Computed values

compound  space group  system  method  remark  result
trigonal C2 Si1 W1  P3m1  -  GGA-PBEsol  -  mean atomic volume 11.4 Å³ per atom
hexagonal Si1 W1 Zr1  P6̄2m  -  GGA-PBE  -  DOS within ~0.2 eV of EF 0.993 states/eV per atom
Co2Ni2GeSi3  Pm  -1.5% biaxial strain in the (001) plane  PW91  -  DOS within ~0.2 eV of EF 0.372 states/eV per atom
1T-SnSe₂  -  -  LDA  -  min. optical phonon freq. at Γ (imag. as negative) 127.7 cm^-1
monoclinic Sb3 Sc1 Se1 Te5  Cm  -  LDA  doubtful  average electron effective mass 0.29 m_0
hexagonal ordered Sn₀.₅Ge₀.₅  P6₃/mmc  -  PET-MAD-S 1.6 (machine-learned potential)  -  θD^el 132.4 K
RbCuMnS2  I-4m2  -4.5% biaxial strain in the (001) plane, other dimensions held  CHGNet 0.3.0 (machine-learned potential)  -  strain energy per atom 13.35 meV atom⁻¹; average in-plane stress (tensile positive) -2.382 GPa
orthorhombic As1 Ca2 Na2 Sb1  Pmm2  -  MACE-MPA-0 (machine-learned potential)  doubtful: it relaxed to a cell whose proportions differ from the given one's by over 8%; without LO-TO splitting  highest-frequency Γ mode without LO–TO splitting 255 cm^-1
monoclinic Al1 Ga1 In2 O1 S5  Cm  -  HSE06@PBE  -  calculated VBM–CBM gap 1.46 eV
Nb2RuCo3  P63/mmc  -  PET-OMat-S (machine-learned potential)  -  ΔHf -0.16 eV atom⁻¹
monoclinic Co5 Ru1  P2/m  +1% uniaxial strain along [010]  GGA-PBE  -  mean atomic volume 11.5 Å³ per atom
cubic O4 Si1 Ti1  F4̄3m  started as F-43m  rigid-ion Morse (force field)  -  polycrystalline longitudinal sound velocity 8.934 km/s; shear sound speed (polycrystalline) 4.216 km/s; θD^el 520.2 K
orthorhombic ordered Cd₀.₅Zn₀.₅Sb₂  F222  -  PET-OMat-S (machine-learned potential)  -  G_Hill 15.75 GPa; polycrystalline Young's modulus (Hill) 40.25 GPa; Poisson's ratio (Voigt–Reuss–Hill average) 0.278; polycrystalline longitudinal sound velocity 2.924 km/s; shear sound speed (polycrystalline) 1.622 km/s; θD^el 171.7 K
rhombohedral ordered Sc₀.₅In₀.₅N  R3̄m  +1.5% uniaxial strain along [0001]  GGA-PBE  -  static dielectric constant κ 53.2
hexagonal Ba2 Cu1 S3  P6̄  -  GGA-PBE  -  lattice parameter a 7.253 Å; unit-cell parameter c 4.684 Å; mass density 3.380 g/cc; average nearest-neighbor distance ⟨dNN⟩ 2.505 Å
Li2Pt  P6/mmm  -  WC  -  DOS within ~0.2 eV of EF 0.234 states/eV per atom; mean Fermi velocity ⟨vF⟩ 8.045 10⁵ m/s
rhombohedral ordered SnS₀.₅Se₀.₅  R3̄m  -  GGA-PBE  -  ΔHf -0.42 eV atom⁻¹
Ge3Si5  Amm2  +1.5% biaxial strain in the (001) plane  Tersoff (force field)  -  strain energy per atom 4.269 meV atom⁻¹; average in-plane stress (tensile positive) 2.155 GPa
rhombohedral Fe1 La2 Li1 O6  R3̄  -  GGA-PBEsol  -  direction-averaged hole mass mh (harmonic mean) 1.191 m_0; maximum local spin moment 2.280 Bohr magnetons
trigonal ordered CdSe₀.₂₅Te₀.₇₅  P3m1  -2% biaxial strain in the (0001) plane  MACE-MPA-0 (machine-learned potential)  -  mean atomic volume 34.3 Å³ per atom
hexagonal Mo1 Se2 Te2 W1  P6̄m2  -1.5% biaxial strain in the (0001) plane  PBE+D3(BJ)  without LO-TO splitting  highest-frequency Γ mode without LO–TO splitting 341 cm^-1
Ga4 S1 Se1 Te2  -  freestanding sheet  HSE06@PBE  doubtful  VBM depth below vacuum 5.41 eV
Tl3Al  P-6m2  -  PET-OMat-S (machine-learned potential)  -  mean atomic volume 28.3 Å³ per atom
trigonal As1 B3 P1 Sb1  P3m1  -  LDA  without LO-TO splitting  highest-frequency Γ mode without LO–TO splitting 772 cm^-1